Calculated properties

| Formula | Symmetry | Theory | Result | measured |
|---|---|---|---|---|
| non-modulated tetragonal Ni₂FeGa | - | DFT (r2SCAN) | largest atomic moment 3.12 μB; magnetisation 1.06 T; size of the spin polarisation at Fermi level 71 %; lead of parallel spins over the best other order 12 meV per magnetic atom | Ni2FeGa (orthorhombic martensite): saturation moment per atom 0.792 μB (5 K) |
| KPt2ZnGa2 | P4/nmm | r2SCAN+rVV10 | net moment 0.00 μB per atom | - |
| Zr₂W₇Cu₃ | P4/mmm, no. 123 | DFT (r2SCAN) | bulk modulus 212 GPa | - |
| Al₂SbAs | I4̄2d, no. 122 | HSEsol | net moment 0.00 μB per atom | - |